First-principles data

Within r²SCAN ΔSCF on r²SCAN+rVV10 geometries, an F atom (bonded to Xe, and to Hf of the surface) of intact adsorbed XeF2 on hydroxylated monoclinic HfO2(-111), with 2.3 terminal OH and 2.3 bridging OH per nm² (coverage 0.76 per nm²) (remark: not checked against measurements; at best metastable, as a reacted form is lower; less sure, as electrons probably drifted into a level that the hole pulls down) is found to have a F 1s binding energy shift relative to F bonded to Xe in gas-phase XeF2 of -0.76 eV and a final-state contribution to the F 1s core-level shift relative to F bonded to Xe in gas-phase XeF2 of -1.69 eV.
An F atom (in F2N; bonded to N; one of 2 alike) of reacted NF3 (split into CH3F2N (with CH3 from the slab, with no bond to the surface) and F (on Si)) on α-cristobalite SiO2(101) with 4.9 Si-CH3 per nm² (coverage 0.61 per nm²) was studied in PBEsol ΔSCF on r²SCAN+rVV10 geometries (remark: not checked against measurements; other products may be lower), where its F 1s binding energy shift relative to F bonded to N in gas-phase NF3 equals -2.80 eV.
Within r²SCAN ΔSCF, a F-for-C substitution in 4H-silicon carbide (space group No. 186) (4H polytype, charge +3, on the C site with 4 Si at 1.88 to 1.90 Å, atom: F with 4 Si at 1.88 to 2.33 Å, part of the defect) (remark: such values missed their lab check, which had only other elements) is found to have a F 1s core-level shift with respect to F_C in the +1 charge state of 0.82 eV, a F 1s BE shift due to initial-state effects, relative to the F-on-C defect at q = +1 of 1.31 eV and a final-state contribution to the F 1s core-level shift relative to F on the C site in charge state +1 of -0.49 eV.
An F atom (bonded to Ta; accepting an H bond from O; one of 5 alike) of intact adsorbed TaF5 on hydroxylated α-Al2O3(0001) termination with 15.3 μ-OH/nm² (areal coverage of 0.73 per square nanometer) was studied in PBEsol ΔSCF on r²SCAN+rVV10 geometries (remark: not checked against measurements; a bond of the surface opens), where its F 1s CLS (ref. F bonded to Ta in TaF5 gas, heavy-neighbour distance 1.84 Å) equals -3.25 eV.